DFT results

Q: What does vdW-DF3-opt1 give for P8Se3S (space group P1) (remark: doubtful: it includes the strain energy of another functional's geometry)?
A: The mixing enthalpy with respect to C2/m P2Se and C2/m P2S is 0.171 meV/atom.